Calculated properties

[r2SCAN ΔSCF] monoclinic HfO2(001) between Ti3AlC(001) electrodes, Hf atom (bonded to 6 O at 2.01 to 2.49 Å and 1 Al at 3.08 Å; 2.8 Å into the monoclinic HfO2(001) from the electrode's outer plane) in a stack (remark: atoms' shifts narrowly missed their lab check; one small model of the interface; the stack's own moments are left out; a final state screened by an electron from the metal, up to 1 eV under the poorly screened one; the oxide's binding energies are probably too high): shift in Hf 4f core-electron binding energy (CEBE) on going from HfF4 gas (vacuum-level zero) to the solid (Fermi-level zero) = -8.53 eV
[r2SCAN ΔSCF] (010)-oriented monoclinic HfO2 between two (001)-oriented TiN electrodes with O added at an areal density of 3.7 nm⁻², Hf atom (bonded to 5 O at 1.94 to 2.27 Å and 1 F at 2.20 Å; bonded to the added F; 3.0 Å into the monoclinic HfO2(010) from the electrode's outer plane) at F on O's site (2.0 Å into the monoclinic HfO2(010) from the electrode's outer plane) in a stack (remark: atoms' shifts narrowly missed their lab check; one small model of the interface; a final state screened by an electron from the metal, up to 1 eV under the poorly screened one; the oxide's binding energies are probably too high): shift in Hf 4f core-electron binding energy (CEBE) on going from HfF4 gas (vacuum-level zero) to the solid (Fermi-level zero) = -8.38 eV